{"formula": "Pb6S5Se", "sg": "P-3m1, No. 164", "case": "(0001) plane strained biaxially by -2.4%", "xc": "DFT-PBE", "strain energy [meV/atom]": 8.103, "average of the two in-plane principal stresses (tension taken as positive) [GPa]": -2.013}
{"formula": "ordered HgSe0.5Te0.5", "sg": "R3m, No. 160", "xc": "DFT-PBE", "ρ_calc [g/cm^3]": 7.457, "average distance from each atom to its closest neighbor [Å]": 2.756, "unit-cell parameter a [Å]": 4.577, "avg. NN distance at the Hg site (4 neighbors) [Å]": 2.802}
{"formula": "Ba3GeO5", "sg": "I4/mcm, No. 140", "case": "(001)-plane biaxial strain: +1.5%, cell clamped out of plane", "xc": "DFT-PBE", "average distance from each atom to its closest neighbor [Å]": 2.218, "d_min(Ba–first shell) [Å]": 2.671, "longest Ba–X distance (X = first-shell neighbor) [Å]": 3.132}
{"formula": "CoFe", "sg": "P4/mmm, No. 123", "case": "lattice fixed to that of CoPt", "xc": "AM05", "electronic density of states near the Fermi level (within about 0.2 eV) [states/eV per atom]": 1.288, "mean carrier speed at the Fermi energy [10⁵ m/s]": 2.918, "DOS spin polarization near E_F [%]": -75.30, "largest single-site spin moment (m_max) [Bohr magnetons]": 2.741, "experimental value": "unstrained CoFe (Pm-3m): ordered moment = 2.9 μB (for Fe)"}
{"formula": "Li6ZnCl8", "sg": "Fm-3m, No. 225", "xc": "SevenNet-0 (machine-learned potential)", "v_L (polycrystal) [km s⁻¹]": 4.876, "transverse sound velocity v_t of the polycrystalline aggregate [km s⁻¹]": 2.738, "elastic Debye temperature θ_D [K]": 344.8}
{"formula": "RuCo", "sg": "Cm, No. 8", "xc": "PET-OMat-S (machine-learned potential)", "atomic volume [Å³ per atom]": 12.3}
{"formula": "Al2B2N3P", "sg": "P3m1, No. 156", "xc": "PET-OMat-S (machine-learned potential)", "remark": "doubtful: it includes the strain energy of another functional's geometry", "enthalpy of formation [eV/atom]": -0.34}
{"formula": "Ta2NbMoC4", "sg": "C2/m", "case": "+0.75% biaxial strain in the (100) plane", "xc": "TPSS", "electronic density of states near the Fermi level (within about 0.2 eV) [states/eV per atom]": 0.310}